DFT results

According to optB88-vdW, SrMg$_{5}$P$_{4}$ in P$\bar{3}$m1 has an average volume per atom of 21.7 Å^3/atom.
At the hybrid DFT (HSE06) level, Au3O in P-31m shows an average volume per atom of 15.7 Å^3/atom.
At the SOGGA11 level, In5PAs4 in I-4m2 (-1.2% biaxial strain in the (001) plane) shows an average volume per atom of 28.2 Å^3/atom.
At the MACE-MPA-0+D3(BJ) (machine-learned potential) level, ordered In$_{0.5}$Al$_{0.5}$GaO$_{3}$ in Cm shows a lowest ω$_{opt}$(Γ) (< 0 if imaginary) of 96.46 cm^-1.